Formula & Symmetry & System & Theory & Remark & Result \\
\hline
AlBN2 & P3m1 & Fe on the Al site, (0001)-oriented, in-plane biaxial strain of -1.6%, 1 of 9 sites doped & HSE06 & doubtful & calculated width of the largest electronic gap close to EF 3.110 eV \\
ordered Sc0.875In0.125N & C2/m & neutral vacancy on the Sc sublattice (site 4 of 4), simulation box of 32 atoms & HSE03 & doubtful: the moment doesn't fit the electron count, so bands are partly filled on this k-mesh & calculated width of the largest electronic gap close to EF 1.267 eV; calculated energy separation between the highest filled and lowest empty states 0.000 eV; M_tot per cell 1.75 Bohr magnetons; largest local magnetic moment (spin contribution) 0.358 Bohr magnetons \\